Within r²SCAN+rVV10, InAl2As3 (Pmn2_1) is found to have a mean atomic volume of 24.4 Å³ per atom.